First-principles data

| compound | space group | system | functional | remark | result |
|---|---|---|---|---|---|
| BH3 on F/Ir(111) at an F precoverage of 7.8 atoms/nm² | - | surface cell area 1.03 nm² | r²SCAN+rVV10//rev-vdW-DF2 | the same calculation in rev-vdW-DF2 missed its lab check on clean surfaces | ΔE_ads (negative for stable adsorption) -3.34 eV; change in adsorbate binding energy from the clean surface (positive = weakened, negative = strengthened) -0.13 eV |
| amorphous 3:1:1 indium-gallium-zinc oxide | - | O atom (of a hydroxyl; neighbours Ga at 2.04 Å (which has 5 O), In at 2.28 Å (5 O), In at 2.34 Å (6 O); H at 0.979 Å; 0.98 Å from the defect) at interstitial H (charge +1; as a hydroxyl; nearest metals Ga at 2.5 Å, Zn at 2.6 Å, In at 2.7 Å, In at 2.9 Å and In at 3.1 Å), spectral broadening 1 eV, measured ZnO peak used as the energy calibration standard | LAK with a full core hole on r²SCAN geometries | not checked against measurements; a learned potential made the glass | O K-edge absorption cross section at the 1st of 2 peaks 1.46 Mb; O K-edge absorption cross section at the 2nd of 2 peaks 1.01 Mb |
| Pd on S's site in free-standing monolayer 2H-WS2 | - | - | HSE06 | a charge is only barely stable | favoured charge state q for E_F in the middle of the gap 0.00 e; upper limit of the stable charge-state range 0.00 e; minimum stable defect charge q_min -1 e |
| P–Os pair (neutral atoms, isolated) | - | lowest electronic state found, relative to the separated-atom limit | scalar-relativistic r²SCAN | not checked against measurements; lacks spin-orbit coupling, which matters here | interaction energy at a separation of 1.5 Å 6.633 eV; interaction energy at a separation of 1.6 Å 1.574 eV; interaction energy at a separation of 1.8 Å -3.211 eV; interaction energy at a separation of 2 Å -4.238 eV |
| rock-salt MgO with 4 Sr for Mg in 16 formula units | - | one quasi-random cell, stress-free | PBEsol | not checked against measurements | energy relative to 0.75 rock-salt MgO + 0.25 rock-salt SrO 368.4 meV per formula unit |
| a 3-atom Ru cluster on graphene | - | lowest form found, unreacted with the surface | PBEsol | the same calculation in r2SCAN+rVV10 missed its lab check | E_b = [n E_adatom/slab − E_cluster/slab − (n − 1) E_slab]/n 1.49 eV; adatom detachment energy (one atom, final state an isolated adatom) 2.93 eV; formation energy per atom with respect to bulk metal 3.95 eV; binding energy per atom relative to free atoms (positive = bound) 3.82 eV |
| the aqueous conversion of [La(OH)(H2O)7]²⁺ (dodecahedral, singlet) to [La(OH)(H2O)6]²⁺ (pentagonal bipyramidal, singlet) | - | balanced by liquid water | r²SCAN-D4/SMD//B3LYP-D4 with no outer waters | not checked against measurements | standard free energy change ΔG° at 25 °C 6.1 kJ/mol |
| isolated Ru adatom on the bare AlN(10-10) surface | - | - | rev-vdW-DF2 | the same calculation in r2SCAN+rVV10 missed its lab check on metal adatoms; functionals disagree on its spin | energy of adsorption from the free atom (negative for stable adsorption) -3.567 eV |
| α-aluminium oxide | R-3c, No. 167 | oxygen vacancy, spin magnetic moments of 0 and 1 μB in charge states 0 and -1, respectively | r²SCAN | one charge is never the lowest (negative U); this method missed its lab check | E(−/0) - E_VBM 7.08 eV; E_CBM - E(−/0) 0.08 eV |
| amorphous 1:3:2 indium-gallium-zinc oxide | - | O atom (neighbours Ga at 1.82 Å (which has 3 O), In at 2.08 Å (5 O), In at 2.14 Å (6 O); 3.2 Å from the defect) at an O vacancy holding one H (charge 0; as H on metal; the missing O was bonded to 1 In, 1 Ga and 1 Zn; nearest metals Zn at 1.8 Å, Ga at 1.8 Å, In at 2.5 Å, Ga at 3.1 Å and Zn at 3.2 Å) | HSE06 on r²SCAN geometries | not checked against measurements; a learned potential made the glass; this form is never the stable one in HSE06 | ¹⁷O isotropic hyperfine coupling constant -47.1 MHz; principal ¹⁷O hyperfine coupling constant of smallest magnitude -37.8 MHz; intermediate-magnitude principal value of the ¹⁷O hyperfine tensor -38.2 MHz; principal value of A(¹⁷O) with the largest magnitude -65.3 MHz |
| F out-diffusion at Si-terminated TaSi2(10-12) | - | 1.0 × 10¹⁴ F atoms/cm², migration from the most favorable site 2.15–4.3 Å deep to the most favorable one no deeper than 2.15 Å | rev-vdW-DF2 + harmonic transition-state theory | not checked against measurements; a host atom moved far off its site; the saddle leads to a state with a displaced host atom | log₁₀(k/s⁻¹) at 200 °C 6.1; log₁₀(k/s⁻¹) at 300 °C 7.3; log₁₀(k/s⁻¹) at 400 °C 8.1 |
| alpha-quartz SiO2 | P3221 | P on Si's site, net spin 1 μB at charge 0 and 0 μB at charge -1, in a metastable form at charge 0 | HSE06 | one charge is never the lowest (negative U) | configuration coordinate displacement ΔQ for the 0/-1 transition 8.03 amu^½ Å; largest atom displacement on changing charge state, 0/-1 1.26 Å |
| the gas-phase oxidative addition Pt(acac)2 + NH3 → PtH(acac)2(NH2) | - | acac: acetylacetonate | ωB97X-D3(BJ) | - | atomic charge of Pt in the first reactant from Hirshfeld population analysis 0.34 e; separation between the N and H atoms of the second reactant's reacting bond 1.01 Å; Mayer bond order in reactant 2 of the N–H bond involved in the reaction 1.00; N Hirshfeld charge (reactant 2) -0.33 e |
| Sr2TiO4:K,Ta (RP structure, 2 K_Sr and 2 Ta_Ti per 4 f.u.) | - | most stable ordering identified (Cm), optimized at zero stress | PBEsol | not checked against measurements; its symmetry isn't settled | frequency of the lowest optical mode at Γ in the 28-atom cell without LO-TO splitting 20 cm^-1; frequency of the hardest optical Γ mode in the 28-atom cell with no LO-TO correction 944 cm^-1 |
| amorphous InGaZnO4 of low density (4.75 g/cm³) | - | Ga atom (bonded to 4 O at 1.81 to 1.87 Å), defect-free, quenched sample 7 | LAK on r²SCAN geometries | such values missed their lab check; a learned potential made the glass | ⁷¹Ga quadrupolar coupling constant C_Q -12.3 MHz |
| bare bixbyite Y2O3(111) | - | C atom (in C2H3O2; bonded to 2 O and C) of reacted acetic acid (split into C2H3O2 (on Y) and H (on O)), coverage 0.52 per nm² | HSE06 ΔSCF on r²SCAN+rVV10 geometries | its lab check passed, but had no case like this; other products may be lower; less sure, as electrons probably drifted into a level that the hole pulls down | C 1s XPS binding energy referred to the vacuum level of the surface before adsorption and calibrated to a single measured peak 293.90 eV |
| silicon | - | substitutional rhenium atom, spin magnetic moments of 1 and 0 μB in charge states 0 and -1, respectively | HISS + one-dimensional multiphonon theory with HSE06 coupling | other routes probably dominate; such values missed their lab check badly, and real capture can be far faster | direct multiphonon electron capture cross-section at room temperature, charge state 0 3.5e-24 cm² |
| reaction Ru(acac)* → Ru* + acac* on Al-terminated RuAl(100) | - | acac: acetylacetonate | r²SCAN+rVV10//rev-vdW-DF2 | the same calculation in rev-vdW-DF2 missed its lab check; no saddle, and the path may rise further; the top lies below the separated reactants or products | energy barrier of the proposed pathway from the adsorbed reactant 0.28 eV |
| hydroxylated monoclinic HfO2(-111) surface (2.3 terminal OH/nm², 2.3 bridging OH/nm²) | - | In atom (bonded to 3 C, and to O of the surface) of intact adsorbed InMe3, at a coverage of 0.76/nm² | PBEsol ΔSCF on r²SCAN+rVV10 geometries | its lab check passed, but had no case like this; its calibration, in a metal, may not carry over | In 3d5/2 XPS binding energy referred to the vacuum level of the surface before adsorption and calibrated to a single measured peak 449.33 eV |
| gas-phase abstraction Rh(MeCp)(chd) + H → Rh(cyclo[C(CH2)CHCHCHCH])(chd) + H2 | - | chd: 1,3-cyclohexadiene | ωB97M-V//ωB97X-D3(BJ) | this method missed its lab check on transition metals' reaction enthalpies | ΔH_r(T = 298 K) -47.1 kJ/mol; ΔG_rxn (100 °C, 1 bar) -54.0 kJ/mol; ΔG_rxn (200 °C, 1 bar) -56.0 kJ/mol; ΔG_rxn (300 °C, 1 bar) -58.2 kJ/mol; ΔG_rxn (400 °C, 1 bar) -60.5 kJ/mol |
| C(CHC)CCCHCHCH ring adsorbed on Mo(321) | - | - | RPBE//rev-vdW-DF2 | the same calculation in rev-vdW-DF2 missed its lab check | formation energy with CH4(g) and H2(g) as reference states 9.03 eV |
| clean Cu(111) surface | - | reaction SiMe2(tBu)(NMe2) → SiMe2(tBu)* + NMe2* (SiMe2(tBu)(NMe2) = (tert-butyl)(dimethylamino)dimethylsilane), 0.88 nm² supercell | optB88-vdW//r²SCAN+rVV10 | r2SCAN+rVV10 missed its lab check on barriers | activation barrier from the adsorbed state 2.13 eV; apparent activation energy relative to the separated reactants 1.27 eV |
| scandium trialuminide | Pm-3m, No. 221 | H at a vacancy trap on the Al sublattice, H neighboring 1 Al and 2 Sc, vacancy creation included, reference states: H2(g) for added H, elemental aluminum for removed Al | r²SCAN | not checked against measurements | solution energy E_sol excluding zero-point energy 1.60 eV; heat of solution with zero-point correction 1.62 eV |
| Ba–Lu pair (neutral atoms, isolated) | - | lowest electronic state identified | scalar-relativistic r²SCAN | - | highest occupied orbital eigenvalue ε_H at 1.5 Å -3.15 eV; highest occupied orbital eigenvalue ε_H at 1.6 Å -3.15 eV; highest occupied orbital eigenvalue ε_H at 1.8 Å -2.70 eV; highest occupied orbital eigenvalue ε_H at 2 Å -2.39 eV; highest occupied orbital eigenvalue ε_H at 2.2 Å -2.48 eV; highest occupied orbital eigenvalue ε_H at 2.4 Å -2.53 eV |
| wurtzite-structure Al0.67Sc0.33N with 16.7% of its cation sites occupied by B | - | film orientation (0001), 0% biaxial strain, single quasi-random Al24Sc16B8N48 supercell, lowest unconstrained path located for switching 48 formula units | HSE06 on r²SCAN+rVV10 geometries | not checked against measurements | polarization reversal barrier 62.7 meV per formula unit |
| gaseous tris(tert-butyl)aluminium (Al(tBu)3) | - | C atom (bonded to 3 C and Al; one of 3 alike), isolated molecule | RPBE ΔSCF on r²SCAN+rVV10 geometries | its lab check passed, but lacked some of these elements | E_B(C 1s) (E_vac = 0, calibrated to one experimental line) 289.37 eV; C 1s core-level shift with respect to C bound to 4 H atoms in gaseous CH4 -1.47 eV |
| NiSi2 | - | (021) surface, fluorite structure, unreconstructed, terrace ending in a whole Si-Ni-Si layer, vicinal to (111), second lowest-energy edge termination in PBEsol at midway chemical potentials, whose least coordinated atom is Ni with 4 neighbours, with 1 fewer Si atom per period than the crystal and its terraces would have | PBEsol | not checked against measurements | workfunction 4.5 eV |
| Zn and W co-doped wurtzite AlN (12.5% and 4.17% of cation sites, respectively) | - | cell and ions relaxed to zero stress, single Al40Zn6W2N48 SQS cell | HSE06 | not checked against measurements | unit-cell parameter a 3.145 Å; lattice parameter c 5.012 Å |
| molybdenum mononitride | Pnma, No. 62 | interstitial copper | RPBE on r²SCAN geometries | not checked against measurements; the perfect host can distort, which makes this less sure | solution energy of Cu relative to bulk Cu 6.36 eV |
| the Σ53 (6-41)[11-2] symmetric tilt grain boundary in bcc Ta | - | - | LAK + Landauer transport | the same calculation in r2SCAN missed its lab check; may depend on the cell's size | RA product 1.21 fΩ m²; mean probability of electron backscattering at the interface 66.6 %; conductance per area from the Landauer formula 0.5488 ×10¹⁵ S/m² |
| electron-induced dipolar dissociation of gaseous Hf(O)H2 into O⁻ and HfH2⁺ | - | - | B2GP-PLYP-D3(BJ)//ωB97X-D3(BJ) | not checked against measurements | thermochemical threshold at 0 K 13.63 eV |
| gaseous RuCl(CO)4⁻ | - | singlet, anion of: tetracarbonylchlororuthenium | ωB97X-D3(BJ) | - | internuclear separation R(Ru–Cl) 2.468 Å; smallest ruthenium–carbon internuclear separation (central atom to ligand) 1.848 Å; longest center-to-ligand Ru–C distance 1.935 Å; smallest angle between two Ru–C bonds at the same Ru atom 93 deg; maximum C-Ru-C angle 120 deg; narrowest C–Ru–Cl angle 87 deg |